DFT-r2SCAN run on non-crystalline InGaZnO4 formed by cooling at 270 kelvin per picosecond, O atom (bonded to 1 In, 1 Ga and 1 Zn; to 2 In, 1 Ga and 1 Zn without the defect; 2.96 Å from the defect) at an O vacancy (charge +2; the missing O was bonded to 1 In and 3 Zn; nearest metals Zn at 1.9 Å, Zn at 2.1 Å, In at 2.6 Å, Zn at 2.9 Å and Ga at 3.3 Å) (remark: such values missed their lab check; a learned potential made the glass; includes a lasting rearrangement of the glass; the sign means little, as η is near 1) finished: quadrupole coupling C_Q of ¹⁷O = -2.11 MHz, field-gradient asymmetry η = 0.97